Simulation summary

1. pre-reaction complex of the gas-phase protolysis Ga(CH3)3 + CH3C(O)OH → Ga(CH3C(O)O)(CH3)2 + CH4, in the singlet electronic state: ωB97X-D3(BJ) Ga-C distance (bond that the reaction breaks) 2.02 Å, Ga-C Mayer bond order (bond that the reaction breaks) 0.91, H-O distance (bond that the reaction breaks) 0.98 Å, H-O Mayer bond order (bond that the reaction breaks) 0.90, Ga-O distance (bond that the reaction forms) 2.17 Å, Ga-O Mayer bond order (bond that the reaction forms) 0.30